First-principles data

Sc3Se5 (C2/m) / r²SCAN+rVV10 / largest atomic moment 0.36 μB / magnetisation 0.00 T / lead of parallel spins over the best other order -2 meV per magnetic atom
Y2CoSe2F4 (R3m) / r²SCAN+rVV10 / largest atomic moment 2.31 μB / magnetisation 0.00 T / lead of parallel spins over the best other order -43 meV per magnetic atom